Task: estimate the ωB97X-D3(BJ) result for the gas-phase oxidative addition CuCp + HCl → CuHCpCl.
Answer: Cu partial charge in the first reactant (Hirshfeld scheme) 0.42 e, second reactant's reacting Cl–H bond length 1.28 Å, Mayer bond order in reactant 2 of the Cl–H bond involved in the reaction 0.99 and net atomic charge of Cl in the second reactant from Hirshfeld analysis -0.13 e